First-principles data

## Zn2SeTe in P3m1, -3.6% uniaxial strain along [0001]
Stillinger-Weber (force field) results
energy relative to the unstrained cell: 8.899 meV/atom
uniaxial stress, positive in tension: -3.077 GPa

## W4S5Se3 in Pm, no. 6, +1% biaxial strain in the (001) plane, other dimensions held
PET-OMAD-S+D3(BJ) (machine-learned potential) results
energy relative to the unstrained cell: 3.245 meV/atom
mean in-plane stress, positive in tension: 2.929 GPa

## alpha-CsCl in Pm-3m, no. 221, +0.75% biaxial strain in the (001) plane
PBEsol results
energy relative to the unstrained cell: 0.381 meV/atom
mean in-plane stress, positive in tension: 0.311 GPa

## Ta4Co7Cu in C2/m, +1% biaxial strain in the (100) plane, other dimensions held
MACE-MPA-0 (machine-learned potential) results
energy relative to the unstrained cell: 4.071 meV/atom
mean in-plane stress, positive in tension: 4.957 GPa

## BaZrAl8 in C2/m, no. 12, +2.4% uniaxial strain along [010]
MACE-MPA-0 (machine-learned potential) results
energy relative to the unstrained cell: 1.962 meV/atom
uniaxial stress, positive in tension: 1.188 GPa

## Mo2S2SeTe in P3m1, no. 156, +1% biaxial strain in the (0001) plane
rVV10 results
energy relative to the unstrained cell: 2.618 meV/atom
mean in-plane stress, positive in tension: 1.957 GPa

## MoSeTe in P3m1, no. 156, -1.5% biaxial strain in the (0001) plane
PBE+D3(BJ) results
energy relative to the unstrained cell: 6.207 meV/atom
mean in-plane stress, positive in tension: -2.997 GPa

## Ba2ZnN2 in I4/mmm, no. 139, -3% biaxial strain in the (100) plane, other dimensions held
PBEsol results
energy relative to the unstrained cell: 20.28 meV/atom
mean in-plane stress, positive in tension: -5.096 GPa